Simulation summary

In experiments on unstrained Al2SiO5 (kyanite, P-1), the band gap is 9.4 eV (300 K, normal-incidence specular reflectance). With GGA-PBEsol, we obtain for kyanite (Al₂SiO₅) (space group P1̄) (+1.5% uniaxial strain along [010]) a calculated band gap of 5.46 eV. Calculations on FePtCu₂ (space group I4̄m2) with HSEsol yield a calculated band gap of 0.00 eV. Calculations on HfPtVS6 (space group P-31m) with v2-sregTM yield a calculated band gap of 0.00 eV. Calculations on SnGeSeTe (space group Pmmm) with WC yield a calculated band gap of 0.00 eV. Calculations on MgB₂GeO₆ (space group R3̄) with HSE yield a calculated band gap of 6.67 eV. Calculations on ordered Rb₁.₅Cs₀.₅AgBi (space group Pm) with DSH yield a calculated band gap of 1.48 eV. Calculations on K₃NbO₂SeS (space group Cmc2₁) with HSE12s yield a calculated band gap of 3.92 eV. Calculations on ZnInSbTe (space group R3m) with B3LYP yield a calculated band gap of 1.11 eV. Calculations on In5AlN4As2 (space group P3m1) with GGA-PBEsol yield a calculated band gap of 0.00 eV. With GGA-PBEsol, we obtain for ordered Cd₀.₇₅Zn₀.₂₅ (space group Fm3̄m) a calculated band gap of 0.00 eV. Calculations on W₃Cr₂ (space group P4/mmm) with mBEEF yield a calculated band gap of 0.00 eV. With HSE, we obtain for CaLi (space group Pm3̄m) a calculated band gap of 0.00 eV.